First-principles data

With harmonic transition-state theory on r2SCAN+rVV10//rev-vdW-DF2, we obtain for HCO* → CH* + O* on Ru(10-11) (remark: the same calculation in rev-vdW-DF2 missed its lab check on barriers) a log10 k_fwd (s⁻¹) at 200 °C of 6.9, a log10 k_fwd (s⁻¹) at 300 °C of 8.0, a log10 k_fwd (s⁻¹) at 400 °C of 8.8 and a log10 of the reverse rate constant in s⁻¹ at 300 °C, per site at unit coverages of -5.0.